1. In2GaSe3 (indium gallium selenide) [P1], Sn replacing Ga (SnGa) (site 2 of 2), sublattice concentration 1/6: r²SCAN+D3(BJ)-ATM (remark: doubtful: it includes the strain energy of another functional's geometry) substitution energy 1.58 eV